DFT results

crystal & system & method & result \\
\hline
the second intermediate in the aqueous cleavage of the Hf-O bond of HfF3-OSi(OH)3 (a cluster model of a silicate of Hf) by HF & 3 further explicit waters, etchant at 1 mol/L, a path on which the metal first binds the new group; at this point: with the bond whole and a new group other than water on the metal & B3LYP-D4/C-PCM & length of the Hf–O bond to the leaving group 2.281 Å \\
transition state for hydrolysis of the Hf-O bond of the HfF3-OHf(OH)3 cluster model of HfO2 in water & 3 further explicit waters, in pure water, hydrolysis; at this point: Hf-O breaks & B3LYP-D4/C-PCM & length of the Hf–O bond to the leaving group 3.243 Å; modulus of the imaginary frequency ωi 97 cm-1 \\